Crystal	Symmetry	System	Theory	Volume [Å³ per atom]
ordered Hf₀.₂₅Ti₀.₇₅Si	Pm, #6	-	GGA-PBEsol	15.2
ordered AlP₀.₅As₀.₅	R3m, #160	-	MACE-MPA-0+D3(BJ) (machine-learned potential)	21.4
AlB₇P₈	Imm2, #44	at 1.5 GPa	PBE+D3(BJ)	15.4
MnCrB₇C	Pm, #6	-	GGA-PBEsol	7.1
Zr₂TiPtSi₄	Pm, #6	-	r²SCAN	16.8
NbW₂Mo₂	Cm, #8	(001) biaxial strain, ε = +1.2%	GGA-PBE	16.5
ordered InSb₀.₇₅As₀.₂₅	P-43m, #215	-	PET-MAD-S 1.6 (machine-learned potential)	33.2
TiSi₃Ge₄	P-43m, #215	-	GGA-PBE	23.2